Q: What does HSE06 give for tetragonal Y2RuZnC in P4/mmm ((100) biaxial strain, ε = -2%)?
A: The mean atomic volume is 18.2 Å³ per atom.

Task: estimate the HSE06 result for tetragonal Al8Pb in I4/mmm.
Answer: calculated VBM–CBM gap 0.00 eV

Q: What does PET-OMat-S (machine-learned potential) give for trigonal CoAg3Au3In5 in P3m1?
A: The heat of formation is 0.06 eV/atom.

Q: What does LDA give for rhombohedral Pb4S3 in R-3m?
A: The mean density of states in a window of roughly ±0.2 eV centred on E_F is 0.350 states/eV per atom.